Simulation summary

Formula & Symmetry & System & Functional & Remark & Result \\
\hline
tetragonal Ca$_2$KRbP$_2$ & P4mm, tetragonal & keeping the RbKCa$_2$As$_2$ lattice & PET-OMat-S (machine-learned potential) & without LO-TO splitting & highest-frequency Γ mode without LO–TO splitting 224 cm⁻¹ \\
HfTiAg4Al2 & P-6m2 & on the lattice of HfTiPd4Al2 & r2SCAN & - & density of states N(E) averaged over approximately E$_F$ ± 0.2 eV 0.502 states/eV per atom \\
monoclinic VAlGaInAs$_4$ & Pm, monoclinic & - & MACE-MPA-0 (machine-learned potential) & - & speed of sound (shear waves, polycrystal) 2.103 km s⁻¹; Θ$_D$ (elastic) 240.3 K \\
V2MoS5Te & P3m1 & - & rVV10 & - & magnetic moment 0.18 Bohr magnetons per atom \\
rhombohedral Al$_3$InPSb$_3$ & R3m, rhombohedral & - & LDA & - & atomic volume 27.4 A^3/atom \\
orthorhombic AgCuBa & Amm2, orthorhombic & - & r2SCAN & - & D$_{calc}$ 6.261 g cm⁻³; mean nearest-neighbour distance 2.926 Å; average bond length from Ag to its 3 closest atoms 2.654 Å; average bond length from Cu to its 3 closest atoms 2.654 Å \\
monoclinic Ru$_2$Mo & C2/c, monoclinic & - & MACE-MPA-0 (machine-learned potential) & - & E$_f$ 0.01 eV atom⁻¹ \\
tetragonal NiBaPF & P4/nmm, tetragonal & under biaxial strain of -1.6% in the (001) plane & PBEsol+DMFT & - & max. long-lived d moment (PM state) 0.043 μ_B; highest instantaneous on-site magnetic moment of the d electrons 0.918 μ_B; quasiparticle mass enhancement 1/Z 1.115 \\
monoclinic SnNi$_5$ & C2/m, monoclinic & - & PBEsol & - & minimum optical phonon frequency ω$_{min}$ at the Γ point (imaginary modes negative) 113.7 cm⁻¹ \\
trigonal Pb$_2$Cd$_2$STe$_3$ & P3m1, trigonal & - & PBEsol & doubtful & mean high-frequency relative permittivity 8.860; n$_∞$ (orientational average) 2.977 \\
triclinic CaBaGe$_4$Se$_{10}$ & P1, triclinic & - & PBEsol & doubtful & harmonic mean of the directional hole effective masses 0.479 m0 \\
tetragonal PtLaSi$_3$ & I4mm, tetragonal & keeping the LaPtGe$_3$ lattice & PBEsol & without LO-TO splitting & highest-frequency Γ mode without LO–TO splitting 332 cm⁻¹ \\
rhombohedral TiBaP$_2$ & R$\bar{3}$m, rhombohedral & - & r2SCAN & - & D$_{calc}$ 4.502 g cm⁻³; mean nearest-neighbour distance 2.723 Å; cell parameter a 3.857 Å; unit cell dimension c 21.22 Å; mean bond length between the Ti site and its 6 nearest neighbours 2.579 Å \\
Hf3Zn2In & P4/mmm & - & r2SCAN & - & atomic volume 18.9 A^3/atom \\
hexagonal PtZrGe & P$\bar{6}$2m, hexagonal & keeping the ZrNiGe lattice & HSE06 & - & calculated band-gap energy 0.00 eV \\
monoclinic BiLuAg$_2$Te$_4$ & P2/m, monoclinic & - & MS2 & doubtful: it includes the strain energy of another functional's geometry & E$_f$ -0.44 eV atom⁻¹ \\